Computed values

Crystal, Symmetry, Theory, Remark, Mean electron effective mass [m_e]
KLuO2, P63/mmc, r2SCAN meta-GGA, -, 0.42
Ga4TeS3H4, P1, HSE06+D3(BJ), -, 0.44
CsRbCa2P2, P4mm, MS0, -, 0.31
LiInS2, P3m1, r2SCAN meta-GGA, -, 0.60
ordered Ba0.75Ca0.25S, Cmmm, vdW-DF-C09, doubtful, 0.40
CoC2N2S2, P-1, HSE06 hybrid DFT, -, 1.67
ZnIn2SeS3, Cm, r2SCAN+D3(BJ)-ATM, -, 0.19
BaTl2Se4, Cccm, TM, doubtful, 0.35
Ag2ZnSiS2Se2, C2, mBJ, -, 0.26
Sr3SeTe2, P-3m1, r2SCAN meta-GGA, -, 0.37
Cd4MgSe4Te, Imm2, r2SCAN meta-GGA, -, 0.12
In2SbGaAlAs5, Cm, HSE06 hybrid DFT, doubtful, 0.50
LuInC3N6, R3, r2SCAN meta-GGA, -, 0.70
Cs2NaLiZn2Se4, C222, vdW-DF2, -, 0.19
SrAl2HfO6, R3, HISS, -, 1.13
Al3PAsSb, C2221, mBEEF, doubtful, 0.34
LiAl2S3I, Cm, mTASK, -, 0.51
KHI2, I4/mcm, PBEsol+D3(BJ), -, 0.77
AlB2P2As, I-4m2, r2SCAN+D4, doubtful, 0.39
Ra2CdSeO6, Fm-3m, HSE06 hybrid DFT, -, 0.21
Ca2AuO2Br, R-3m, DFT (PBEsol), -, 0.52
BaAgAuTe2, Cmme, DFT (PBEsol), doubtful: the gap is so narrow that the bands may be inverted, 0.21
K2CaCdBiSb, I212121, DFT (PBEsol), -, 0.08
GaAl4BAs6, Cm, PBEsol+D3(BJ), -, 0.13